With PBEsol, we obtain for monoclinic ZrO2 an E − E_fluorite of -47.02 meV atom⁻¹.

With LDA (VWN), we obtain for rutile HfO2 (P42/mnm) (remark: doubtful: it includes the strain energy of another functional's geometry) an E − E_fluorite of 20.28 meV atom⁻¹.

Calculations on CaF2 (P4/mmm, No. 123) with PET-MAD-S 1.6+D3(BJ) (machine-learned potential) yield an E − E_fluorite of 250.1 meV atom⁻¹.